Calculated properties

* AlGa₂P₃(100) surface [Imm2], 7.7 Å slab: PBEsol surface energy γ 0.91 J m-2
* CdPbSe₂(112̄0) surface [R3̄m], 8.3 Å slab: PET-OMAD-S (machine-learned potential) surface energy γ 0.35 J m-2
* ZrHfC₂(010) surface [Pmmn], 7.0 Å slab: PBE (remark: doubtful: it includes the strain energy of another functional's geometry) surface energy γ 1.69 J m-2
* SnLi₂Pb(110) surface [Fm3̄m], 9.9 Å slab: PET-OMat-S (machine-learned potential) surface energy γ 0.40 J m-2
* hafnium titanate (HfTiO₄) [C2/m], (100) surface plane, 18.3 Å slab: r2SCAN+D3(BJ)-ATM (remark: doubtful: it includes the strain energy of another functional's geometry) surface energy γ 1.90 J m-2
* Al₃GaN₄(100) surface [Pmn2₁], 4.7 Å slab: CHGNet 0.3.0 (machine-learned potential) surface energy γ 1.54 J m-2
* aluminum nitride (AlN), (101̄0) surface plane, 16.1 Å slab: MEAM (force field) surface energy γ 1.61 J m-2
* MoTa(010) surface [Cmmm], 11.6 Å slab: PBEsol (remark: doubtful: it includes the strain energy of another functional's geometry) surface energy γ 2.81 J m-2
* rhombohedral germanium monoselenide(112̄0) surface, 3.9 Å slab: SevenNet-0 (machine-learned potential) surface energy γ 0.14 J m-2
* pyrite-type nickel disulfide(001) surface [Pa3̄], 11.0 Å slab: PET-OMat-S (machine-learned potential) surface energy γ 0.23 J m-2
* zirconium mononitride (ZrN) [P6₃/mmc], (101̄0) surface plane, 5.5 Å slab: CHGNet 0.3.0 (machine-learned potential) surface energy γ 0.92 J m-2
* InSn2 [P21], (001) surface, 9.0 Å film: MACE-MPA-0 (machine-learned potential) (remark: doubtful) surface energy γ 0.36 J m-2
* NiCo₃Si₂(010) surface [P2₁/m], 3.7 Å slab: PET-OMat-S (machine-learned potential) surface energy γ 2.12 J m-2
* Al₄TaTi(010) surface [Amm2], 7.9 Å slab: PBE surface energy γ 1.96 J m-2
* Ru₃Re(0001) surface [P6₃/mmc], 8.7 Å slab: PBEsol (remark: doubtful: it includes the strain energy of another functional's geometry) surface energy γ 3.15 J m-2
* ZrO2 [P42/nmc], (101) surface, 5.9 Å film: r2SCAN surface energy γ 1.21 J m-2 [lab value: ZrO2 (tetragonal, P42/nmc): mean surface energy = 0.9 J/m² (nanostructure, surface enthalpy, nanocrystalline samples, area from XRD crystallite size, oxide melt solution calorimetry)]